Crystal, Space group, Case, Theory, Result
Mg7MnO8, No. 123, uniaxial [110] strain of +1%, DFT-r2SCAN, lattice parameter a 4.252 angstrom; unit-cell parameter c 8.443 angstrom; density ρ 3.840 g/cm³; ⟨dNN⟩ 2.093 angstrom; minimum first-shell distance around O 2.040 angstrom; longest O–neighbour distance in the first coordination sphere 2.182 angstrom
Hf2AlO, No. 194, -, DFT-HSE06, formation energy from the elements -1.34 eV atom⁻¹
Mg3HgTeSe3, No. 46, -, DFT-HSE06, calculated bandgap 1.87 eV
Ag2CdBr2I2, P1, -, r2SCAN+SOC, V/N 35.1 Å3/atom
TaVO4, Pmc21, -, DFT-HSE06, net magnetic moment μ 0.33 μ_B/atom
KSnTe2, No. 140, -, vdW-DF-cx, calculated bandgap 0.00 eV
Y2NiZn, No. 123, -, DFT-HSE06, formation energy from the elements -0.37 eV atom⁻¹
Mn3Zn11, No. 71, biaxially strained by -2% in the (001) plane, optPBE-vdW, density of states within about 0.4 eV of the Fermi energy 0.516 states/eV per atom; spin polarization near EF -26.47 %; largest on-site spin moment 3.096 μB